First-principles data

compound & symmetry & system & functional & result \\
\hline
AgS & C2/c & (010) surface, 6.4 Å film & PBEsol & mean distance to the nearest neighbour 2.461 Å; distance between the film's outermost nuclei 3.755 Å; shortest distance between two atoms 2.459 Å \\
BeHg$_2$Zn & P2$_1$, monoclinic & (001) surface plane, 6.3 Å thick film & PBEsol & mean distance to the nearest neighbour 2.396 Å; distance between the film's outermost nuclei 4.552 Å; shortest distance between two atoms 2.365 Å \\
YVAl$_6$ & I4mm, tetragonal & (100) surface plane, 4.0 Å thick film & PBEsol & mean distance to the nearest neighbour 2.685 Å; distance between the film's outermost nuclei 3.371 Å; shortest distance between two atoms 2.573 Å \\
PtSnMoSe6 & R3 & sheet, 1 layer & rev-vdW-DF2 & mean distance to the nearest neighbour 2.525 Å; height between the outermost atoms 2.875 Å; lattice constant a 6.547 Å \\